First-principles data

rhombohedral Ba₃Pd₂Ag₇ in R3̄m, no. 166
functional: r²SCAN
optical reflectivity R at 450 nm: 47 %
optical reflectivity R at 550 nm: 51 %
optical reflectivity R at 633 nm: 56 %
optical reflectivity R at 650 nm: 57 %

rhombohedral Mg₂ZrCu₉ in R3̄m, no. 166
functional: r²SCAN
optical reflectivity R at 450 nm: 61 %
optical reflectivity R at 550 nm: 69 %
optical reflectivity R at 633 nm: 72 %
optical reflectivity R at 650 nm: 73 %

C14 Laves phase PrMn₂
functional: r²SCAN
optical reflectivity R at 450 nm: 53 %
optical reflectivity R at 550 nm: 57 %
optical reflectivity R at 633 nm: 61 %
optical reflectivity R at 650 nm: 62 %

tetragonal V₄CoRh₄ in I4/mmm, no. 139
functional: r²SCAN
optical reflectivity R at 450 nm: 69 %
optical reflectivity R at 550 nm: 65 %
optical reflectivity R at 633 nm: 66 %
optical reflectivity R at 650 nm: 66 %

HfNb3C4 in Pm-3m
functional: r²SCAN
optical reflectivity R at 450 nm: 35 %
optical reflectivity R at 550 nm: 36 %
optical reflectivity R at 633 nm: 43 %
optical reflectivity R at 650 nm: 45 %

rhombohedral Rh₃Ga₄ in R3̄m, no. 166
functional: r²SCAN
optical reflectivity R at 450 nm: 43 %
optical reflectivity R at 550 nm: 56 %
optical reflectivity R at 633 nm: 58 %
optical reflectivity R at 650 nm: 58 %

CaAuZn3 in Cmcm
functional: r²SCAN
optical reflectivity R at 450 nm: 75 %
optical reflectivity R at 550 nm: 79 %
optical reflectivity R at 633 nm: 79 %
optical reflectivity R at 650 nm: 78 %

orthorhombic Sc₅Ni₂ in Ibam, no. 72
functional: r²SCAN
optical reflectivity R at 450 nm: 48 %
optical reflectivity R at 550 nm: 48 %
optical reflectivity R at 633 nm: 50 %
optical reflectivity R at 650 nm: 51 %